| Compound | System | Theory | Remark | Result |
|---|---|---|---|---|
| free-standing HfO2 slab (parent phase: polar orthorhombic Pca21, orientation: (010), cation layers: 6) | top and bottom surfaces each with 4 adsorbed H2O per 26 Å² cell, polar direction c | r2SCAN+rVV10 | not checked against measurements; some molecules are loosely bound and turn easily; sensitive to the arrangement of H | vacuum-level difference ΔE_vac between the two sides (absolute value) 0.00 eV; Δ(E_vac − E_VBM) relative to the bare film (bulk VBM, mean of the two faces) 0.00 eV |
| free-standing (111) slab of monoclinic (P21/c) Hf0.5Zr0.5O2 with 5 cation layers | Hf and Zr on alternate atomic planes, top and bottom surfaces each with 2 O exchanged for 2 NH per 49 Å² cell | PBEsol on r2SCAN+rVV10 geometries | not checked against measurements; sensitive to the arrangement of H | vacuum-level difference ΔE_vac between the two sides (absolute value) 0.01 eV |
| substrate-free ZrO2 film 8 cation layers thick, cut parallel to the (112) plane of the tetragonal P42/nmc crystal | indexed with a = 3.6 Å, b = 3.6 Å, c = 5.2 Å, coverage of 5 H2O per 37 Å² on each surface | PBEsol on r2SCAN+rVV10 geometries | not checked against measurements; it may have no barrier to the lower form; some molecules are loosely bound and turn easily; sensitive to the arrangement of H; only metastable | vacuum-level difference ΔE_vac between the two sides (absolute value) 0.01 eV |